Calculated properties

## monoclinic Cu2TiO3 in C2/m
r²SCAN+U results
calculated Eg^dir: 0.75 eV

## SmBr2F in R3m
DFT-HSE06 results
remark: 4f levels left out
calculated Eg^dir: 4.95 eV
calculated Eg^SOC: 4.66 eV

## Na4Li5Mg6GaSb8O32 in I-4
DFT-HSE06 results
calculated Eg^dir: 4.19 eV

## CaLaBiO2F4 in P3m1
PBE0 results
calculated Eg^dir: 6.23 eV
density: 6.07 g/cc
ΔE vs. competing phases: 34 meV per atom

## GaAlTiO5 in Pnma
DFT-HSE06 results
calculated Eg^dir: 5.82 eV

## orthorhombic Hg5Ga6O14 in Cmc21
DFT-HSE06 results
calculated Eg^dir: 1.54 eV

## orthorhombic ordered OsGa0.5Al1.5 in Amm2
DFT-HSE06 results
calculated Eg^dir: 0.96 eV
calculated Eg^SOC: 0.97 eV

## monoclinic Li2MgSiTe2Se2 in Pc
DFT-HSE06 results
calculated Eg^dir: 2.83 eV
calculated Eg^SOC: 2.75 eV